Simulation summary

According to DD-r²SCANH, Ca substituting for Mg (4-fold site) in Mg3Nb6O11 (P-3m1) (1 in 6) has a computed widest gap near the Fermi level of 1.489 eV and a computed gap between filled and empty levels of 1.489 eV.
According to GGA-PBEsol, N substituting for O (site 2 of 8) in Ta2NbSbO10 (Cm) (10% N) (remark: doubtful) has a computed widest gap near the Fermi level of 1.101 eV.
According to r²SCAN, an aluminum substitutional on tin (site 2 of 2) in Sn₂BiTaO₆ (R3, No. 146) (1 in 8) has a computed widest gap near the Fermi level of 2.234 eV and a computed gap between filled and empty levels of 0.000 eV.
At the r²SCAN level, a bromine substitutional on sulfur (site 2 of 3) in wurtzite-stannite Cu₂CdSiS₄ (1 in 16) shows a computed widest gap near the Fermi level of 0.676 eV and a computed gap between filled and empty levels of 0.424 eV. In experiments on undoped Cu2CdSiS4 (wurtz-stannite, Pmn21), the band gap is 2.45 eV (300 K, indirect).
According to PBEsol0, a lithium substitutional on copper in Cu₂HgSnTe₄ (I4̄2m, No. 121) (25% Li) has a computed widest gap near the Fermi level of 1.270 eV and a computed gap between filled and empty levels of 1.270 eV.
At the MN12-SX level, a neutral tellurium interstitial in Cd₂Zn₄SeTe₅ (P3m1, No. 156) (36-atom cell) shows a computed widest gap near the Fermi level of 1.170 eV and a computed gap between filled and empty levels of 1.170 eV.
According to GGA-PBEsol, K₃OBr (P4/mbm, No. 127) has a computed widest gap near the Fermi level of 0.962 eV and a computed gap between filled and empty levels of 0.962 eV.
According to SCAN0, a neutral At interstitial in LaNiO6At (P312) (27-atom cell) (remark: doubtful: a hybrid seldom loses a moment, so this one has probably kept a false state from its start) has a computed widest gap near the Fermi level of 1.170 eV, a computed gap between filled and empty levels of 0.000 eV, a net spin moment of the cell of 0.000 μB and a largest spin moment on one atom of 0.001 μB.
At the HSE level, ilmenite-type NiTiO₃ (remark: not the ground state) shows a computed widest gap near the Fermi level of 3.757 eV, a computed gap between filled and empty levels of 3.757 eV and a largest spin moment on one atom of 1.721 μB. When NiTiO3 (R-3) is measured, the ordered moment is 2.2 μB (trigonal, for Ni, 4.2 K).
At the HSE level, a neutral vacancy on the gallium sublattice in OsGa₂ (Fddd, No. 70) (36-atom cell) shows a computed widest gap near the Fermi level of 0.927 eV and a computed gap between filled and empty levels of 0.000 eV.
According to r²SCAN, a neutral argon interstitial defect in Ca₂MnBr₆ (P3̄1m, No. 162) (27-atom cell) has a computed widest gap near the Fermi level of 3.239 eV and a computed gap between filled and empty levels of 3.239 eV.
At the HSE level, CaAl₂Se₄ (Cccm, No. 66) shows a computed widest gap near the Fermi level of 3.896 eV and a computed gap between filled and empty levels of 3.896 eV.
At the B3LYP+SOC level, a phosphorus substitutional on bismuth in Ca₄BiTe₂Br (I4/mmm, No. 139) (1 in 5) shows a computed widest gap near the Fermi level of 2.144 eV and a computed gap between filled and empty levels of 2.144 eV.
At the DD-RSH-CAM level, MgZn5SSe5 (Cm) shows a computed widest gap near the Fermi level of 3.149 eV and a computed gap between filled and empty levels of 3.149 eV.
According to DFT-LDA, a neutral vacancy on the arsenic sublattice (next to 4 Al) in InAl₃P₂As₂ (P3m1, No. 156) (32-atom cell) (remark: doubtful: the moment doesn't fit the electron count, so bands are partly filled on this k-mesh) has a computed widest gap near the Fermi level of 0.239 eV and a computed gap between filled and empty levels of 0.000 eV.
According to HSE, a tellurium substitutional on selenium in ordered ZnS₀.₇₅Se₀.₂₅ (P6₃mc, No. 186) (1 in 6) has a computed widest gap near the Fermi level of 2.256 eV and a computed gap between filled and empty levels of 2.256 eV.
According to HISS, an arsenic substitutional on phosphorus in H₃Sn₂PCO₃Cl₂ (P1̄, No. 2) (1 in 4) has a computed widest gap near the Fermi level of 4.615 eV and a computed gap between filled and empty levels of 4.615 eV.
At the r²SCAN+D3(BJ) level, a copper substitutional on zinc in CdSnZnO₃ (P2₁/m, No. 11) (1 in 4) shows a computed widest gap near the Fermi level of 0.931 eV and a computed gap between filled and empty levels of 0.931 eV.
According to SCAN+rVV10, a cadmium substitutional on indium (4-fold site) in MgZnIn₄O₈ (R3m, No. 160) (12.5% Cd) has a computed widest gap near the Fermi level of 1.825 eV and a computed gap between filled and empty levels of 0.000 eV.
According to HSE, RbAu₃Si (R3, No. 146) has a computed widest gap near the Fermi level of 0.290 eV and a computed gap between filled and empty levels of 0.290 eV.
According to mBEEF, In substituting for Al (6-fold site) in Al2SiO5 (Pnnm) (1 in 8) has a computed widest gap near the Fermi level of 5.289 eV and a computed gap between filled and empty levels of 5.289 eV. Experimentally, undoped Al2SiO5 (andalusite, Pnnm) has a band gap of 9.2 eV (300 K, normal-incidence specular reflectance).
At the HSE level, wolframite-type InVO₄ (P2/c, No. 13) shows a computed widest gap near the Fermi level of 3.128 eV and a computed gap between filled and empty levels of 3.128 eV.
According to r²SCAN, Hg substituting for Cd (site 1 of 8) in Cd4S3Se (R3m) (1 in 24) has a computed widest gap near the Fermi level of 1.081 eV and a computed gap between filled and empty levels of 1.081 eV.
According to BEEF-vdW, thortveitite-type In₂Ge₂O₇ has a computed widest gap near the Fermi level of 2.246 eV and a computed gap between filled and empty levels of 2.246 eV. In the lab, it shows a band gap of 4.43 eV.